Calculated properties

| Formula | Symmetry | Method | Density of states at the Fermi energy [per eV per atom] |
|---|---|---|---|
| AgRhBa2 | Amm2 | r2SCAN meta-GGA | 0.18 |
| Zn3RhBa2 | Fmmm | r2SCAN meta-GGA | 0.73 |
| Hf5TaN6 | C2/m | r2SCAN meta-GGA | 0.31 |
| NiMnP | P-62m | r2SCAN meta-GGA | 0.26 |
| Pd2SnSe3 | P-3m1 | r2SCAN meta-GGA | 0.74 |
| Al4Ta2La | I4/mmm | r2SCAN meta-GGA | 0.62 |
| VTi5C3 | Cmmm | r2SCAN meta-GGA | 0.56 |
| Pt2Ni6Sb | P-1 | r2SCAN meta-GGA | 0.99 |